With r²SCAN, we obtain for orthorhombic MgCoGa (Imma) a formation energy of -0.2 eV/atom.

With r2SCAN+rVV10, we obtain for rhombohedral Ga3Te (R-3m) a formation energy of 0.0 eV/atom.

With r2SCAN+U+rVV10, we obtain for Mg2VCl6 (C2/m) a formation energy of -2.0 eV/atom.

Calculations on rhombohedral CaAl2O(BO3)2 (R-3c) with r²SCAN yield a formation energy of -3.1 eV/atom.

Calculations on quadruple perovskite YCu3Cr4O12 with r2SCAN+U yield a formation energy of -2.0 eV/atom.

Calculations on orthorhombic Al2SiTe (Pna2_1) with r²SCAN yield a formation energy of -0.2 eV/atom.

Calculations on tetragonal Li2BaTe2 (I4/mmm) with r²SCAN yield a formation energy of -1.5 eV/atom.

With optB86b-vdW, we obtain for monoclinic Pd3Te4 (C2/m) a formation energy of -0.3 eV/atom.